{"compound": "surface reaction BCl* + H* → HCl* + B* on the Ru(0001) surface", "method": "optB88-vdW//rev-vdW-DF2", "remark": "the same calculation in rev-vdW-DF2 missed its lab check; only an estimate, as no saddle converged", "activation energy Ea (reference: reactants adsorbed separately) [eV]": 2.03}
{"compound": "Ag (silver)", "space_group": "Fm-3m", "system": "(111) cleavage through a layer of substitutional Ge on Ag sites, Ge coverage 3.42 atoms nm⁻² or 1 per 4 primitive 1×1 cells, no net cell charge, cleavage through a 2.37 Å interlayer gap", "method": "r2SCAN meta-GGA", "energy per unit area to pull the two half-crystals rigidly apart by 2.2 Å [J m-2]": 1.500, "unrelaxed cleavage energy at full separation [J m-2]": 1.674}
{"compound": "beta-Si3N4", "space_group": "P63/m", "system": "Si on N's site, on the N site with 3 Si neighbours at a mean 1.74 Å, net spin 1 μB at charge 0 and 0 μB at charge -1, in a metastable form at charge 0", "method": "HSE06 hybrid DFT", "remark": "one charge is never the lowest (negative U); such values missed their lab check", "ΔE_rel at q = 0, initial geometry q = -1 [eV]": 1.02, "S (q = 0, from the q = -1 geometry)": 36, "effective phonon energy ħΩ in charge state 0, along the 0/-1 configuration coordinate [meV]": 24, "ΔE_rel at q = -1, initial geometry q = 0 [eV]": 1.17, "S (q = -1, from the q = 0 geometry)": 37, "effective phonon energy ħΩ in charge state -1, along the 0/-1 configuration coordinate [meV]": 28}
{"compound": "the gas-phase reaction RhHBr2 → RhBr + HBr", "method": "ωB97M-V//PBE0-D3(BJ)", "remark": "not checked against measurements; unsure, as CCSD(T) disagrees; a ground state's spin is unsure; spin-orbit coupling is treated only roughly", "enthalpy of reaction at 298 K [kJ mol⁻¹]": 102.4, "ΔrG (298 K, 1 bar) [kJ mol⁻¹]": 64, "ΔrG (500 K, 1 bar) [kJ mol⁻¹]": 37, "ΔrG (700 K, 1 bar) [kJ mol⁻¹]": 10}